Calculated properties

When the (11-20) surface of Pb2SnSeTe2 (P3m1) (4.4 Å film) is calculated with optB86b-vdW, the electron affinity χ is 3.7 eV.
We ran r2SCAN+SOC on a neutral Ir-on-Ga antisite in GaIrZr4 (P4/mcc, #124) (cell size N_atoms = 24) and found that its electronic DOS in a window of about ±0.4 eV centered on the Fermi energy is 1.134 states/eV per atom.